Simulation summary

Calculations on Ge4LaLuRu6 in P6/mmm, #191 (under an applied pressure of 3 GPa) with PBEsol yield a volume of 16 Å³ per atom.

Calculations on a 2D form of ordered Hf0.4Zr0.2Ti0.4S2 (ΔL/L0 = +1% along the in-plane direction orthogonal to a shortest lattice vector, other dimensions clamped) with PBEsol (remark: doubtful) yield a mean electron mass of 0.49 electron masses.

With PBE, we obtain for CsF6HfK in P3m1, #156 a calculated band gap of 7.1 eV.

With PBE, we obtain for Pt2SiTa in Pmc2_1, #26 (+0.75% [001] uniaxial strain) a longest distance from Pt to its first shell of neighbours of 2.993 Å and a mean transverse strain of -0.161 %.

Calculations on Mo2W in Fmmm, #69 with LDA yield a density of states within about 0.2 eV of the Fermi level of 0.548 states/eV per atom and a mean Fermi velocity of 7.791 10⁵ m/s.

With PBE, we obtain for Cu2Te in Fm-3m (at 6 GPa) (remark: without LO-TO splitting) a top optical phonon of 138 cm⁻¹.

With PET-OMAD-S (machine-learned potential), we obtain for Cd4Pb3Sr4Te3 in Cm, #8 (-4.5% biaxial strain parallel to (001), zero out-of-plane strain) an energy relative to the unstrained cell of 29.91 meV/atom and a mean in-plane stress, positive in tension of -3.734 GPa.

Calculations on diamond cubic Si in Fd-3m, #227 with PBE yield a Poisson's ratio (Hill average) of 0.213, a Vickers hardness (empirical estimate) of 9.463 GPa, a longitudinal speed of sound in a polycrystal of 8.681 km/s, a transverse speed of sound in a polycrystal of 5.241 km/s and an elastic Debye temperature of 630.9 K. Experimentally, Si (Fd-3m) has a Poisson's ratio of 0.279, a Vickers hardness of 1100 kgf/mm², or 10.79 GPa, a longitudinal speed of sound of 8600 m/s, a transverse speed of sound of 5.344 km/s (cubic, 0 K) and a Debye temperature of 625 K (approximate value).

With PBEsol, we obtain for SnGe2Si3N8 in C2 a volume of 11 Å³ per atom.

With LDA, we obtain for Al5GaN6 in P3m1, #156 a volume of 10 Å³ per atom.

Calculations on CdZnS2 in P-4m2 (on the lattice of CdZnSe2) with PET-OMAD-S (machine-learned potential) yield a bulk modulus of 34 GPa.

Calculations on Mo2NOZr4 in P-3m1, #164 with PBEsol (remark: doubtful: it includes the strain energy of another functional's geometry) yield an energy of formation of -1.0 eV per atom.